Computed values

We ran DFT-r2SCAN on LaAgC (space group C2/m) and found that its bare plasma frequency ω_pl is 3.10 eV, its v_F,rms is 4.22 ×10⁵ m/s, its ρ_0λ product is 23.5 ×10⁻¹⁶ Ω m², its smallest intraband plasma frequency is 2.37 eV, its largest principal value of ω_p is 3.69 eV and its ρλ product along the best axis is 16.5 ×10⁻¹⁶ Ω m².
When Ir12MnRu3 (space group P4/mmm) is calculated with DFT-r2SCAN, the bare plasma frequency ω_pl is 6.13 eV, the v_F,rms is 4.76 ×10⁵ m/s, the ρ_0λ product is 6.81 ×10⁻¹⁶ Ω m², the smallest intraband plasma frequency is 4.45 eV, the largest principal value of ω_p is 6.82 eV and the ρλ product along the best axis is 5.65 ×10⁻¹⁶ Ω m².
We ran DFT-r2SCAN on Ag12MgZn6 (space group R-3) and found that its bare plasma frequency ω_pl is 7.50 eV, its v_F,rms is 11.7 ×10⁵ m/s, its ρ_0λ product is 10.6 ×10⁻¹⁶ Ω m², its smallest intraband plasma frequency is 7.18 eV, its largest principal value of ω_p is 8.11 eV and its ρλ product along the best axis is 9.19 ×10⁻¹⁶ Ω m².
We ran DFT-r2SCAN on BaNi4P4Sc (space group P4/mmm) and found that its bare plasma frequency ω_pl is 3.88 eV, its v_F,rms is 3.99 ×10⁵ m/s, its ρ_0λ product is 13.8 ×10⁻¹⁶ Ω m², its smallest intraband plasma frequency is 2.86 eV, its largest principal value of ω_p is 4.29 eV and its ρλ product along the best axis is 11.4 ×10⁻¹⁶ Ω m².